At the r2SCAN+rVV10 level, an isolated slab with 8 metal-atom layers built from bulk P42/nmc HfO2 in the (100) orientation (Miller indices referred to a 3.6 × 3.6 × 5.2 Å cell, 2 H2O adsorbed per 37 Å² surface cell on each side) (remark: not checked against measurements) shows a mean surface M–(μ_3-O) bond distance of 2.09 angstrom, an average Bader charge of surface O_3c of -1.31 e, a mean OH–cation bond distance for surface OH with 1 cation neighbour of 2.08 angstrom, an average net charge from Bader analysis of surface OH coordinated to 1 metal center of -0.70 e, a ⟨d_M–OH⟩ for surface μ_2-OH of 2.21 angstrom and a ⟨q_Bader⟩ of μ_2-OH at the surface of -0.70 e.